slab model of the antipolar orthorhombic Pbca ZrO<sub>2</sub> (010) surface (free-standing, 6 cation layers), indexing cell: 10.1 × 5.3 × 5.1 Å, adsorbates: none by r2SCAN+rVV10 (remark: not checked against measurements) → mean effective coordination number CN_eff for cation plane 1 from the top surface and its counterpart from the bottom surface 5.2, mean effective coordination number CN_eff for cation plane 2 from the top surface and its counterpart from the bottom surface 6.7, mean effective coordination number CN_eff for cation plane 3 from the top surface and its counterpart from the bottom surface 6.8
substrate-free HfO<sub>2</sub> film 6 cation layers thick, cut parallel to the (110) plane of the tetragonal P42/nmc crystal, Miller indices referred to a 3.6 × 3.6 × 5.2 Å cell, under +1.5% biaxial strain, clean surfaces, symmetry-constrained by r2SCAN+rVV10 (remark: not checked against measurements; keeps its phase only while its symmetry is held) → mean effective coordination number CN_eff for cation plane 1 from the top surface and its counterpart from the bottom surface 5.0, mean effective coordination number CN_eff for cation plane 2 from the top surface and its counterpart from the bottom surface 6.1, mean effective coordination number CN_eff for cation plane 3 from the top surface and its counterpart from the bottom surface 6.2
unsupported 6-cation-layer Hf<sub>0.5</sub>Zr<sub>0.5</sub>O<sub>2</sub> (001) slab cleaved from the monoclinic P21/c phase, Hf planes alternating with Zr planes, HF coverage: 1 per 27 Å² cell on each face by r2SCAN+rVV10 (remark: not checked against measurements; sensitive to the arrangement of H) → effective coordination number CN_eff for cation plane 1, starting from the termination with the higher vacuum level 6.2, effective coordination number CN_eff for cation plane 2, starting from the termination with the higher vacuum level 6.6, effective coordination number CN_eff for cation plane 3, starting from the termination with the higher vacuum level 6.7, effective coordination number CN_eff for cation plane 4, starting from the termination with the higher vacuum level 6.7, effective coordination number CN_eff for cation plane 5, starting from the termination with the higher vacuum level 6.6, effective coordination number CN_eff for cation plane 6, starting from the termination with the higher vacuum level 6.1